First-principles data

## HgSn2I4 (space group #166)
r²SCAN+rVV10 results
formation energy from the elements: -0.39 eV/atom

## SrIr3Si2 (space group #191)
r²SCAN results
formation energy from the elements: -0.82 eV/atom